Simulation summary

With r2SCAN, we obtain for the (010) surface of Ta3WMo (space group C2/m) (4.5 Å film) a γ_surf of 2.9 J m⁻².
Calculations on the orthorhombic LaCrS3(010) surface (space group Pnma) (7.5 Å thin film) with r2SCAN yield a γ_surf of 0.9 J m⁻².
Calculations on the (101) surface of Fe5Pt3Pd2 (space group P4/mmm) (10.6 Å film) with HSE06 (remark: doubtful: it includes the strain energy of another functional's geometry) yield a γ_surf of 1.8 J m⁻².
Calculations on the tetragonal CaRh2GaSi(100) surface (space group I4mm) (8.2 Å thin film) with SevenNet-l3i5 (machine-learned potential) yield a γ_surf of 1.2 J m⁻².
Calculations on the orthorhombic HgZnSSe(110) surface (space group P2221) (8.1 Å thin film) with PBEsol yield a γ_surf of 0.3 J m⁻².
Calculations on the (001) surface of TiPdP (space group Pnma) (10.9 Å film) with HSE12s (remark: doubtful: it includes the strain energy of another functional's geometry) yield a γ_surf of 1.8 J m⁻².
Calculations on the orthorhombic Pd3In2As(100) surface (space group Cmc21) (11.6 Å thin film) with HSE06 (remark: doubtful: it includes the strain energy of another functional's geometry) yield a γ_surf of 1.1 J m⁻².
Calculations on the rhombohedral Ti2CoAl(11-20) surface (space group R3m) (8.5 Å thin film) with EAM (force field) yield a γ_surf of 1.4 J m⁻².